monoclinic HfO2 [P21/c], C on O's site next to La on Hf's site, charge +2, spin 1/2, on the O site with 3 Hf at a mean 2.08 Å, about C1 symmetry, nucleus: C with 2 O at 1.40 to 1.42 Å and 2 Hf at 2.37 to 2.47 Å, part of the defect and with the most spin; r2SCAN on HSE06 geometries; net spin on the atom (in its Voronoi cell): 0.621 electrons
reaction Ti(N(CH3)2)2Cl2* → Ti(N(CH3)2)2Cl* + Cl* on Si-terminated C54-TiSi2(111) precovered with 13.9 H per nm², in-plane cell area 1.36 nm²; rev-vdW-DF2 (remark: the surface itself rearranges; may include a further rebuilding of the surface); Ti-Cl distance in the transition state (breaking bond): 3.46 Å; magnitude of the transition state's imaginary frequency (rigid slab): 27 cm-1; net Bader charge on the adsorbate in the transition state: -0.09 e; zero-point correction to the forward barrier: 0.00 eV
amorphous In-Ga-Zn oxide (In:Ga:Zn = 1:1:2), O atom (bonded to 1 In, 1 Ga and 1 Zn; 3.65 Å from the defect) at an O vacancy with one H 3.4 Å away (charge -1; as H on metal; the missing O was bonded to 1 Ga and 3 Zn; the metals nearest to the vacant site are Zn at 1.5 Å, Ga at 1.6 Å, Zn at 2.8 Å, Zn at 3.3 Å and Zn at 3.4 Å); LAK on r2SCAN geometries (remark: such values missed their lab check; a learned potential made the glass; metals trap two of the electrons, and in HSE06 such forms are almost never as stable as charge +1); quadrupole coupling C_Q of ¹⁷O: 2.87 MHz
HfSiO4 [I41/amd], Si on Hf's site next to Si on Hf's site, charge +3, spin 3/2, about C1 symmetry, nucleus: Si with 4 O at 1.60 to 1.67 Å, part of the defect, 4.03 Å from the atom with the most spin; DD-PBE0 on HSE06 geometries (remark: the isotropic part lacks core polarization); isotropic ²⁹Si hyperfine coupling a: 0.09 MHz; axial ²⁹Si hyperfine coupling b (A∥ = a + 2b): -0.18 MHz
cleavage of the Si–O bond in the Ga silicate model cluster SiF3-OGa(OH)2(H2O) by aqueous OH⁻, explicit solvation by 3 further H2O, 1 mol dm⁻³ etchant, by an associative mechanism; ωB97M-V/SMD//B3LYP-D4 (remark: this method missed its lab check; includes the metal's uptake of water; the metal may hold too few waters; forms with a further bridge, which can be much lower, were left out); electronic energy of the third intermediate relative to the separated reactants (adduct): -155.8 kJ/mol; electronic energy of the product complex relative to the separated reactants: -161.1 kJ/mol
O_i in a-In-Ga-Zn-O (In:Ga:Zn = 1:3:6), average over sites; HISS + transition-state theory with r2SCAN prefactors (remark: a learned potential made the glass; not checked against measurements; it may sooner change its charge at some sites; a lower hop is often missed); log10 of the lowest-barrier hop's rate per second (charge -2, the spare oxide ion moves on, at 100 °C): 1.4; log10 of the lowest-barrier hop's rate per second (charge -2, the spare oxide ion moves on, at 250 °C): 4.7; log10 of the lowest-barrier hop's rate per second (charge -2, the spare oxide ion moves on, at 400 °C): 6.5
α-cristobalite SiO2(101) with 4.9 NH2 per nm², etch step (*O)2SiF2 + H2O(g) → (*O)SiF2(OH) + *OH (H2O breaking the Si-O back bond; once the site has reacted with 1 HF), simulation cell of 1.63 nm²; r2SCAN+rVV10 (remark: the surface is metastable, as it has a lower form); length of the new Si-O bond in the product: 1.61 Å; length of the new O-H bond in the product: 0.97 Å
reaction VCl4(g) + Si2H6(g) → V(SiH3)Cl3(g) + SiH3Cl(g); r2SCAN-D4 on a saddle from the learned potential OrbMol-v2 (remark: not checked against measurements; DFT didn't confirm this saddle); transition-state electronic energy relative to the separated reactants (doublet path): 140.1 kJ/mol